DFT results

When In2GaSn2 (space group C2/m) is calculated with DFT (r2SCAN), the imaginary dielectric function ε$_{2}$ (interband only) at 0.5 eV is 172, the imaginary dielectric function ε$_{2}$ (interband only) at 0.75 eV is 108, the imaginary dielectric function ε$_{2}$ (interband only) at 1 eV is 87, the imaginary dielectric function ε$_{2}$ (interband only) at 1.25 eV is 56, the imaginary dielectric function ε$_{2}$ (interband only) at 1.5 eV is 42 and the imaginary dielectric function ε$_{2}$ (interband only) at 2 eV is 19.

When In3Ga (space group Fm-3m) is calculated with DFT (r2SCAN), the imaginary dielectric function ε$_{2}$ (interband only) at 3 eV is 2.9 and the imaginary dielectric function ε$_{2}$ (interband only) at 5 eV is 0.73.

When ZnIn$_{6}$Ga (space group Amm2) is calculated with DFT (r2SCAN), the imaginary dielectric function ε$_{2}$ (interband only) at 0.5 eV is 152, the imaginary dielectric function ε$_{2}$ (interband only) at 0.75 eV is 60, the imaginary dielectric function ε$_{2}$ (interband only) at 1 eV is 50, the imaginary dielectric function ε$_{2}$ (interband only) at 1.25 eV is 40, the imaginary dielectric function ε$_{2}$ (interband only) at 1.5 eV is 28 and the imaginary dielectric function ε$_{2}$ (interband only) at 2 eV is 14.

When SrPt$_{6}$Ga$_{12}$ (space group R-3m) is calculated with DFT (r2SCAN), the imaginary dielectric function ε$_{2}$ (interband only) at 3 eV is 17 and the imaginary dielectric function ε$_{2}$ (interband only) at 5 eV is 7.9.

When Ti2IrPd (space group P4/mmm) is calculated with DFT (r2SCAN), the imaginary dielectric function ε$_{2}$ (interband only) at 3 eV is 19 and the imaginary dielectric function ε$_{2}$ (interband only) at 5 eV is 12.

When Ti$_{2}$NiPt (space group Pmmn) is calculated with DFT (r2SCAN), the imaginary dielectric function ε$_{2}$ (interband only) at 0.5 eV is 65, the imaginary dielectric function ε$_{2}$ (interband only) at 0.75 eV is 54, the imaginary dielectric function ε$_{2}$ (interband only) at 1 eV is 51, the imaginary dielectric function ε$_{2}$ (interband only) at 1.25 eV is 37, the imaginary dielectric function ε$_{2}$ (interband only) at 1.5 eV is 29 and the imaginary dielectric function ε$_{2}$ (interband only) at 2 eV is 22.

We ran DFT (r2SCAN) on Pd$_{6}$Cu$_{2}$Zn (space group Fmmm) and found that its imaginary dielectric function ε$_{2}$ (interband only) at 0.5 eV is 45, its imaginary dielectric function ε$_{2}$ (interband only) at 0.75 eV is 41, its imaginary dielectric function ε$_{2}$ (interband only) at 1 eV is 32, its imaginary dielectric function ε$_{2}$ (interband only) at 1.25 eV is 25, its imaginary dielectric function ε$_{2}$ (interband only) at 1.5 eV is 22 and its imaginary dielectric function ε$_{2}$ (interband only) at 2 eV is 15.

We ran DFT (r2SCAN) on YPdCuGe$_{2}$ (space group I-4m2) and found that its imaginary dielectric function ε$_{2}$ (interband only) at 3 eV is 11 and its imaginary dielectric function ε$_{2}$ (interband only) at 5 eV is 8.6.

When NbRhAl (space group P6$_{3}$/mmc) is calculated with DFT (r2SCAN), the imaginary dielectric function ε$_{2}$ (interband only) at 3 eV is 14 and the imaginary dielectric function ε$_{2}$ (interband only) at 5 eV is 11.

We ran DFT (r2SCAN) on Sc2Mg2Pd3 (space group R-3m) and found that its imaginary dielectric function ε$_{2}$ (interband only) at 3 eV is 7.7 and its imaginary dielectric function ε$_{2}$ (interband only) at 5 eV is 9.1.

We ran DFT (r2SCAN) on Mg3Rh2Si (space group Fd-3m) and found that its imaginary dielectric function ε$_{2}$ (interband only) at 3 eV is 16 and its imaginary dielectric function ε$_{2}$ (interband only) at 5 eV is 5.8.

We ran DFT (r2SCAN) on V$_{5}$Co (space group Cmmm) and found that its imaginary dielectric function ε$_{2}$ (interband only) at 0.5 eV is 94, its imaginary dielectric function ε$_{2}$ (interband only) at 0.75 eV is 63, its imaginary dielectric function ε$_{2}$ (interband only) at 1 eV is 46, its imaginary dielectric function ε$_{2}$ (interband only) at 1.25 eV is 37, its imaginary dielectric function ε$_{2}$ (interband only) at 1.5 eV is 34 and its imaginary dielectric function ε$_{2}$ (interband only) at 2 eV is 26.